Computed values

Q: What does RPBE//r2SCAN+rVV10 give for the etch step (*Si)3Si(OH) + H2O(g) → (*Si)2Si(OH)2 + *SiH (H2O breaking the Si-Si back bond) on H-terminated Si(111) (one H per surface Si atom) (1.15 nm² cell) (remark: not checked against measurements)?
A: The adsorption energy ΔE_ads of the unreacted species (more negative = more strongly bound) is -0.16 eV and the relative energy of the product (separated reactants = 0) is 0.46 eV.

Q: What does r2SCAN+rVV10 give for the reaction O-Hf(C5H5)(NMe2)2* + H2 → O-HfH(C5H5)(NMe2)* + HNMe2 (co-reactant's ligand exchange; following O-H* + HfCp(NMe2)3 → O-Hf(C5H5)(NMe2)2* + HNMe2; the grafted Hf is bonded to one O of the surface) on α-cristobalite SiO2(101) with 4.9 single silanols per nm² (1.63 nm² cell) (remark: not checked against measurements)?
A: The E_ads of the unreacted molecule (negative = bound) is -0.05 eV.